Computed values

According to r2SCAN+rVV10, gamma-copper(I) iodide in F-43m, cubic has a Bader partial charge averaged over Cu sites of 0.37 e and a Bader partial charge averaged over I sites of -0.37 e. According to r2SCAN, monoclinic PrLiO2 in P21/c, monoclinic has a Bader partial charge averaged over Li sites of 0.88 e, a Bader partial charge averaged over Pr sites of 2.13 e and a Bader partial charge averaged over O sites of -1.50 e. According to r2SCAN, Zn3In2O6 in R3m has a Bader partial charge averaged over Zn sites of 1.29 e, a Bader partial charge averaged over In sites of 1.94 e and a Bader partial charge averaged over O sites of -1.29 e. At the r2SCAN+rVV10 level, monoclinic C14H9BrOS in P21, monoclinic shows a Bader partial charge averaged over C sites of 0.03 e, a Bader partial charge averaged over H sites of 0.08 e, a Bader partial charge averaged over O sites of -1.11 e, a Bader partial charge averaged over S sites of 0.09 e and a Bader partial charge averaged over Br sites of -0.10 e. According to r2SCAN+rVV10, triclinic C14H22O8P2S2 in P-1, triclinic has a Bader partial charge averaged over C sites of -0.17 e, a Bader partial charge averaged over H sites of 0.19 e, a Bader partial charge averaged over P sites of 3.66 e, a Bader partial charge averaged over O sites of -1.46 e and a Bader partial charge averaged over S sites of 1.25 e. At the r2SCAN level, La4AuZn3 in P4/mmm shows a Bader partial charge averaged over La sites of 1.21 e, a Bader partial charge averaged over Au sites of -1.52 e and a Bader partial charge averaged over Zn sites of -1.11 e. At the r2SCAN level, Y4N3S in R-3m shows a Bader partial charge averaged over Y sites of 1.88 e, a Bader partial charge averaged over N sites of -2.01 e and a Bader partial charge averaged over S sites of -1.47 e. According to r2SCAN, tetragonal PtRb2O2 in I4/mmm, tetragonal has a Bader partial charge averaged over Rb sites of 0.84 e, a Bader partial charge averaged over Pt sites of 0.38 e and a Bader partial charge averaged over O sites of -1.03 e.